We ran rMS-RPBEl on Ag$_{8}$HgSr$_{2}$Zn [P-6m2] and found that its mean density of states in a window of roughly ±0.4 eV centred on E$_{F}$ is 0.366 states/eV per atom. We ran optB88-vdW on CdMnV [I4mm] and found that its volume is 14.9 A^3/atom. When GaIrScTi [P4mm] is calculated with LAK, the volume is 17.1 A^3/atom. When Ni2CuGa [P4/mmm] (+6.75% shear strain between [110] and [001]) is calculated with HSE06 hybrid DFT (remark: doubtful), the ⟨v$_{F}$⟩ is 5.616 10⁵ m/s. We ran SG4 on Rb$_{2}$Se$_{3}$Si [P-1] (remark: doubtful: it includes the strain energy of another functional's geometry) and found that its formation energy is -0.93 eV per atom. When Au$_{2}$Ga$_{3}$Y [P6/mmm] (constrained to the YRh$_{2}$Ga$_{3}$ lattice) is calculated with HSE06 hybrid DFT, the calculated electronic band gap is 0.00 eV. When CdHg$_{2}$Te$_{4}$Zn [Pm] is calculated with HISS, the calculated electronic band gap is 1.14 eV. We ran SCAN on Al$_{3}$Hf$_{2}$Zr$_{2}$ [P6/mmm] and found that its formation energy is -0.46 eV per atom. When Ge$_{5}$SiSn$_{4}$ [Imm2] (-3% equibiaxial strain in (010)) is calculated with vdW-DF3-opt1, the mean density of states in a window of roughly ±0.2 eV centred on E$_{F}$ is 0.100 states/eV per atom. When TaMn4Ru [F-43m] is calculated with rVV10, the mean density of states in a window of roughly ±0.2 eV centred on E$_{F}$ is 1.053 states/eV per atom. When HgO$_{6}$Zn$_{5}$ [C2/m] is calculated with r2SCAN meta-GGA, the formation energy is -1.25 eV per atom. When AlAs$_{4}$B$_{3}$ [R3m] (pressurized to 4 GPa) is calculated with r2SCAN meta-GGA, the a-axis lattice constant is 3.483 Å, the lattice parameter c is 34.99 Å, the mass density is 4.867 g/cc, the mean nearest-neighbor separation is 2.092 Å, the shortest B nearest-neighbour distance is 2.052 Å and the longest center-to-vertex distance in the B coordination polyhedron is 2.119 Å.